First-principles data

- SiH3NMe2 adsorbate on the bare Ir(111) surface, coverage 0.98 per nm², reacted: split into SiC2H6N (on Ir) and 3 × H (on Ir), 3 Si-H bonds opened: vdW-DF2 minimum Si-Ir distance between adsorbate Si and surface Ir 2.35 Å